cubic BAs (space group F-43m), interstitial Cl, charge +1, no free-carrier scattering, 1e20 defects/cm³, 300 K, relaxation-time approximation
functional: HSE06 (partly with r2SCAN force constants) + T-matrix and Boltzmann transport
remark: the same calculation in r2SCAN missed its lab check on dopants that give free carriers; from a small supercell, whose images affect the defect strongly; rough, as an atom is too loosely held to be harmonic
phonon frequency at 50% thermal conductivity accumulation: 3.1 THz
cutoff phonon mean free path for 50% accumulation of κ_lat: 320 nm

zinc-blende GaAs (space group F-43m), Ti on Ga's site, charge -1, 2 unpaired electrons, no free-carrier scattering, 1e20 defects/cm³, 300 K, relaxation-time approximation
functional: r2SCAN + T-matrix and Boltzmann transport
remark: this method missed its lab check on dopants that give free carriers; the defect's scattering is probably a little low; leaves out scattering by the defect's spin or reorientation
phonon frequency at 50% thermal conductivity accumulation: 1.7 THz
cutoff phonon mean free path for 50% accumulation of κ_lat: 130 nm

hexagonal GaN, point defect Fe_i, charge state +2, 4 unpaired electrons, free-carrier scattering neglected, defect concentration 1 × 10²⁰ cm⁻³, T = 300 K, RTA
functional: HSE06 (partly with r2SCAN force constants) + T-matrix and Boltzmann transport
remark: the same calculation in r2SCAN missed its lab check on dopants that give free carriers; the defect's scattering is probably a little low; leaves out scattering by the defect's spin or reorientation; the force constants are rough
phonon frequency at 50% thermal conductivity accumulation: 1.6 THz
cutoff phonon mean free path for 50% accumulation of κ_lat: 1200 nm

sapphire (Al2O3), point defect Fe_i, charge state +1, 3 unpaired electrons, free-carrier scattering neglected, defect concentration 1 × 10²⁰ cm⁻³, T = 300 K, RTA
functional: HSE06 (partly with r2SCAN force constants) + T-matrix and Boltzmann transport
remark: the same calculation in r2SCAN missed its lab check on dopants that give free carriers; the defect's scattering is probably a little low; leaves out scattering by the defect's spin or reorientation
phonon frequency at 50% thermal conductivity accumulation: 3.9 THz
cutoff phonon mean free path for 50% accumulation of κ_lat: 49 nm

C (space group Fd-3m), Ca on C's site, neutral, 1e20 defects/cm³, 300 K, relaxation-time approximation
functional: PBEsol (partly with r2SCAN force constants) + T-matrix and Boltzmann transport
remark: the same calculation in r2SCAN missed its lab check; rough, as its electronic state depends on the k-points; the force constants are rough; sensitive to a small gap between the defect's levels
phonon frequency at 50% thermal conductivity accumulation: 5.4 THz
cutoff phonon mean free path for 50% accumulation of κ_lat: 410 nm

Ge-I, point defect I_Ge, charge state +1, free-carrier scattering neglected, defect concentration 1 × 10²⁰ cm⁻³, T = 300 K, RTA
functional: HSE06 (partly with r2SCAN force constants) + T-matrix and Boltzmann transport
remark: the same calculation in r2SCAN missed its lab check on dopants that give free carriers; rough, as its electronic state depends on the k-points; the force constants are rough
phonon frequency at 50% thermal conductivity accumulation: 0.86 THz
cutoff phonon mean free path for 50% accumulation of κ_lat: 980 nm

zinc-blende GaSb (space group F-43m), vacancy on Sb's site, charge +1, no free-carrier scattering, 1e20 defects/cm³, 300 K, relaxation-time approximation
functional: r2SCAN + T-matrix and Boltzmann transport
remark: this method missed its lab check on dopants that give free carriers; the defect's scattering is probably a little low; a lower structure may have been missed; this charge state may not be the stable one
phonon frequency at 50% thermal conductivity accumulation: 0.79 THz
cutoff phonon mean free path for 50% accumulation of κ_lat: 250 nm

zinc-blende BP (space group F-43m), interstitial Co, charge +1, 2 unpaired electrons, no free-carrier scattering, 1e20 defects/cm³, 300 K, relaxation-time approximation
functional: HSE06 (partly with r2SCAN force constants) + T-matrix and Boltzmann transport
remark: the same calculation in r2SCAN missed its lab check on dopants that give free carriers; leaves out scattering by the defect's spin or reorientation; from a small supercell, whose images affect the defect strongly
phonon frequency at 50% thermal conductivity accumulation: 3.4 THz
cutoff phonon mean free path for 50% accumulation of κ_lat: 570 nm

wurtzite InN, point defect As_N, charge state 0, defect concentration 1×10²⁰ cm⁻³, T = 300 K, within the RTA
functional: HSE06 (partly with r2SCAN force constants) + T-matrix and Boltzmann transport
remark: the same calculation in r2SCAN missed its lab check
phonon frequency at 50% thermal conductivity accumulation: 2.3 THz
cutoff phonon mean free path for 50% accumulation of κ_lat: 200 nm

B1 MgO, point defect As_i, charge state -1, free-carrier scattering neglected, defect concentration 1 × 10²⁰ cm⁻³, T = 300 K, RTA
functional: r2SCAN + T-matrix and Boltzmann transport
remark: this method missed its lab check on dopants that give free carriers; the defect's scattering is probably a little low
phonon frequency at 50% thermal conductivity accumulation: 6.3 THz
cutoff phonon mean free path for 50% accumulation of κ_lat: 17 nm

β-Ga2O3, point defect S_O, three-coordinated O site next to two octahedral Ga, defect charge +2, S relaxed away from the ideal site, carrier scattering omitted, defect concentration 1×10²⁰ cm⁻³, 300 K, relaxation-time approx.
functional: HSE06 (partly with r2SCAN force constants) + T-matrix and Boltzmann transport
remark: the same calculation in r2SCAN missed its lab check on dopants that give free carriers; the defect's scattering is probably a little low
phonon frequency at 50% thermal conductivity accumulation: 2.0 THz
cutoff phonon mean free path for 50% accumulation of κ_lat: 81 nm

4H-SiC, point defect Pt_i, 4H, q = 0, 1×10²⁰ cm⁻³, T = 300 K, relaxation-time approximation
functional: HSE06 (partly with r2SCAN force constants) + T-matrix and Boltzmann transport
remark: the same calculation in r2SCAN missed its lab check; from a small supercell, whose images affect the defect strongly
phonon frequency at 50% thermal conductivity accumulation: 4.6 THz
cutoff phonon mean free path for 50% accumulation of κ_lat: 83 nm

GaInZnO4 (space group R3m, rhombohedral), O vacancy, ordered configuration, O site (3 Ga, 1 Zn neighbors), charge state q = 0, n_def = 1 × 10²⁰ cm⁻³, T = 300 K, BTE-RTA
functional: HSE06 (partly with r2SCAN force constants) + T-matrix and Boltzmann transport
remark: the same calculation in r2SCAN missed its lab check; the real, disordered material conducts heat much less well; a lower structure may have been missed; this charge state may not be the stable one
phonon frequency at 50% thermal conductivity accumulation: 1.7 THz
cutoff phonon mean free path for 50% accumulation of κ_lat: 200 nm

BN (space group F-43m), Cl on N's site, neutral, 1e20 defects/cm³, 300 K, relaxation-time approximation
functional: r2SCAN + T-matrix and Boltzmann transport
remark: this method missed its lab check
phonon frequency at 50% thermal conductivity accumulation: 5.4 THz
cutoff phonon mean free path for 50% accumulation of κ_lat: 600 nm